Simulation summary

Q: What does vdW-DF-C09 give for LaMnRuP2 (C2)?
A: The near-Fermi-level density of states (DOS, window half-width ≈ 0.4 eV) is 0.672 states/eV per atom.

Task: estimate the r²SCAN result for TaMoSi2C4 (P3m1) (P3m1 order with 10% unlike pairs).
Answer: near-Fermi-level density of states (DOS, window half-width ≈ 0.4 eV) 0.347 states/eV per atom and energy per atom referenced to the P3m1-ordered phase with 20% unlike pairs 7.473 meV per atom